First-principles data

- amorphous 4:2:3 indium-gallium-zinc oxide, O atom (bonded to 1 Ga and 2 Zn; 2.81 Å from the defect) at interstitial H (charge -1; as a hydroxyl; nearest metals In at 2.6 Å, In at 2.7 Å, In at 2.8 Å, In at 2.8 Å and Zn at 3.1 Å): DFT-r2SCAN (remark: such values missed their lab check; a learned potential made the glass; it may ionize in a larger cell; metals trap two of the electrons, and in HSE06 such forms are almost never as stable as charge +1; includes a lasting rearrangement of the glass) NQCC C_Q for ¹⁷O 4.53 MHz, electric field gradient asymmetry parameter 0.80
- amorphous 1:3:6 indium-gallium-zinc oxide, O atom (bonded to 1 In and 3 Zn; 3.62 Å from the defect) at an O vacancy (charge 0; the missing O was bonded to 1 Ga and 3 Zn; nearest metals Zn at 1.5 Å, Zn at 1.6 Å, Zn at 1.9 Å, Ga at 2.6 Å and Zn at 3.1 Å): HSE06 on r2SCAN geometries (remark: such values missed their lab check; a learned potential made the glass; includes a lasting rearrangement of the glass) NQCC C_Q for ¹⁷O -2.10 MHz
- non-crystalline InGaZnO₄ formed by cooling at 270 kelvin per picosecond, O atom (bonded to 3 In; 3.19 Å from the defect) at an O vacancy holding one H (charge -1; as H on metal; the missing O was bonded to 2 In and 1 Ga; nearest metals Zn at 1.7 Å, In at 2.0 Å, In at 2.5 Å, Zn at 3.0 Å and Ga at 3.5 Å): HSE06 on r2SCAN geometries (remark: such values missed their lab check; a learned potential made the glass; it may ionize in a larger cell; metals trap two of the electrons, and in HSE06 such forms are almost never as stable as charge +1) NQCC C_Q for ¹⁷O 4.00 MHz
- amorphous 5:1:6 indium-gallium-zinc oxide, O atom (bonded to 1 In and 3 Zn; 3.80 Å from the defect) at an O vacancy (charge 0; the missing O was bonded to 1 In, 1 Ga and 2 Zn; nearest metals Ga at 1.5 Å, In at 2.0 Å, Zn at 2.1 Å, Zn at 2.8 Å and Zn at 2.9 Å): HSE06 on r2SCAN geometries (remark: such values missed their lab check; a learned potential made the glass) NQCC C_Q for ¹⁷O -4.95 MHz
- amorphous 3:1:1 indium-gallium-zinc oxide, O atom (bonded to 3 In and 1 Ga at 1.89 to 2.20 Å), defect-free, quenched sample 1: r2SCAN with semicore states (remark: such values missed their lab check; a learned potential made the glass) NQCC C_Q for ¹⁷O -2.40 MHz
- amorphous 2:2:1 indium-gallium-zinc oxide, O atom (bonded to 2 In and 1 Ga at 1.94 to 2.14 Å), defect-free, quenched sample 4: LAK on r2SCAN geometries (remark: such values missed their lab check; a learned potential made the glass) NQCC C_Q for ¹⁷O 4.33 MHz
- amorphous In-Ga-Zn oxide (In:Ga:Zn = 2:3:1), O atom (neighbours Ga at 1.84 Å (which has 3 O), Ga at 1.89 Å (4 O), Ga at 2.04 Å (6 O); 2.95 Å from the defect) at an O vacancy holding one H (charge +1; as H on metal; the missing O was bonded to 1 In and 2 Ga; nearest metals Ga at 1.7 Å, In at 2.0 Å, Ga at 2.8 Å, Ga at 2.9 Å and Ga at 3.3 Å): HSE06 on r2SCAN geometries (remark: such values missed their lab check; a learned potential made the glass) NQCC C_Q for ¹⁷O 5.62 MHz, electric field gradient asymmetry parameter 0.27
- amorphous In-Ga-Zn oxide (In:Ga:Zn = 1:3:2), O atom (bonded to 2 Ga and 1 Zn; 3.31 Å from the defect) at an O vacancy holding one H (charge -1; as H on metal; the missing O was bonded to 1 In, 1 Ga and 2 Zn; nearest metals Ga at 1.5 Å, Zn at 1.9 Å, Zn at 2.6 Å, In at 2.7 Å and Ga at 3.6 Å): DFT-r2SCAN (remark: such values missed their lab check; a learned potential made the glass; it may ionize in a larger cell; metals trap two of the electrons, and in HSE06 such forms are almost never as stable as charge +1) NQCC C_Q for ¹⁷O 3.36 MHz, electric field gradient asymmetry parameter 0.89
- amorphous 2:1:1 indium-gallium-zinc oxide, O atom (bonded to 3 In; 3.78 Å from the defect) at an O vacancy holding two H (charge 0; as two H on metals; the missing O was bonded to 3 In and 1 Zn; nearest metals In at 2.0 Å, In at 2.2 Å, In at 2.3 Å, Zn at 3.1 Å and Ga at 3.6 Å): DFT-r2SCAN (remark: such values missed their lab check; a learned potential made the glass) NQCC C_Q for ¹⁷O 5.18 MHz, electric field gradient asymmetry parameter 0.81
- glassy Ga₂O₃, O atom (bonded to 3 Ga at 1.82 to 1.91 Å) (the lower in coupling of 2 such), defect-free, quenched sample 2: DFT-r2SCAN (remark: such values missed their lab check; a learned potential made the glass) NQCC C_Q for ¹⁷O 4.89 MHz, electric field gradient asymmetry parameter 0.76
- amorphous 10:1:1 indium-gallium-zinc oxide, O atom (bonded to 3 In and 1 Ga; 2.69 Å from the defect) at an O vacancy holding two H (charge 0; as two H on metals; the missing O was bonded to 2 In, 1 Ga and 1 Zn; nearest metals Ga at 2.2 Å, Zn at 2.2 Å, In at 2.2 Å, In at 2.3 Å and In at 3.6 Å): DFT-r2SCAN (remark: such values missed their lab check; a learned potential made the glass) NQCC C_Q for ¹⁷O 2.76 MHz, electric field gradient asymmetry parameter 0.29
- a-GaZnO (Ga:Zn = 1:1), O atom (bonded to 2 Ga and 1 Zn; 2.81 Å from the defect) at interstitial H (charge -1; as H on metal; nearest metals Zn at 1.6 Å, Ga at 2.2 Å, Ga at 2.4 Å, Ga at 2.9 Å and Ga at 3.0 Å): DFT-r2SCAN (remark: such values missed their lab check; a learned potential made the glass; usually not the lowest form at this charge) NQCC C_Q for ¹⁷O 4.95 MHz, electric field gradient asymmetry parameter 0.36
- amorphous 2:1:2 indium-gallium-zinc oxide, O atom (bonded to 2 In and 1 Zn; 2.73 Å from the defect) at an O vacancy holding one H (charge -1; as H on metal; the missing O was bonded to 3 In and 1 Ga; nearest metals Ga at 1.6 Å, In at 2.2 Å, In at 2.4 Å, In at 2.5 Å and Ga at 3.4 Å): LAK on r2SCAN geometries (remark: such values missed their lab check; a learned potential made the glass; the structure isn't a minimum in HSE06; it may ionize in a larger cell; metals trap two of the electrons, and in HSE06 such forms are almost never as stable as charge +1) NQCC C_Q for ¹⁷O 3.91 MHz
- amorphous 1:1:4 indium-gallium-zinc oxide, O atom (bonded to 3 Ga at 1.82 to 1.87 Å), defect-free, quenched sample 2: HSE06 on r2SCAN geometries (remark: such values missed their lab check; a learned potential made the glass) NQCC C_Q for ¹⁷O 5.61 MHz
- a-InGaO (In:Ga = 1:1), O atom (neighbours Ga at 1.87 Å (which has 4 O), In at 2.15 Å (6 O), In at 2.19 Å (6 O); 3.26 Å from the defect) at an O vacancy (charge +2; the missing O was bonded to 1 In and 2 Ga; nearest metals Ga at 1.8 Å, In at 2.3 Å, Ga at 2.7 Å, Ga at 2.8 Å and In at 3.2 Å): LAK on r2SCAN geometries (remark: such values missed their lab check; a learned potential made the glass; includes a lasting rearrangement of the glass) NQCC C_Q for ¹⁷O 3.33 MHz, electric field gradient asymmetry parameter 0.53
- a-InZnO (In:Zn = 5:1), O atom (bonded to 3 In; 3.85 Å from the defect) at interstitial H (charge +1; as a hydroxyl; nearest metals In at 2.5 Å, In at 2.7 Å, In at 2.8 Å, In at 2.8 Å and In at 2.9 Å): HSE06 on r2SCAN geometries (remark: such values missed their lab check; a learned potential made the glass) NQCC C_Q for ¹⁷O 5.41 MHz